1. Li–Hf pair (neutral atoms, isolated), lowest unrestricted SCF solution located: scalar-relativistic MP2 (remark: unlike r2SCAN's) net number of unpaired spins (0.45 Å apart) 1, net number of unpaired spins (1.8 Å apart) 1
2. Sr–Xe pair (neutral atoms, isolated), lowest unrestricted SCF solution located: scalar-relativistic MP2 (remark: unlike r2SCAN's) net number of unpaired spins (0.4 Å apart) 0.00, net number of unpaired spins (1.3 Å apart) 2, net number of unpaired spins (1.5 Å apart) 0.00